Computed values

[r²SCAN+rVV10] Na2O2 in P-62m: STH binding energy = 1.01 eV, position of the hole polaron level relative to the valence band edge = 2.46 eV
[r2SCAN] Li2Ba(O2)2 in No. 15: STH binding energy = 1.10 eV, position of the hole polaron level relative to the valence band edge = 2.72 eV
[r2SCAN] Cs2C2O4 in No. 55: STH binding energy = 1.28 eV, position of the hole polaron level relative to the valence band edge = 3.16 eV
[r2SCAN] CsIO3 in No. 160: STH binding energy = 0.38 eV, position of the hole polaron level relative to the valence band edge = 1.80 eV
[r2SCAN] AcVO4 in No. 14: STH binding energy = 0.49 eV, position of the hole polaron level relative to the valence band edge = 1.67 eV
[r2SCAN] RbNaLiTlF6 in No. 4: STH binding energy = 1.89 eV, position of the hole polaron level relative to the valence band edge = 4.41 eV
[r²SCAN+rVV10] ZnInF3 in No. 221: STH binding energy = 1.08 eV, position of the hole polaron level relative to the valence band edge = 2.60 eV
[r2SCAN] Ag2BeSiSe4 in I-4 (remark: no self-trapped carrier was found): STH binding energy = 0.00 eV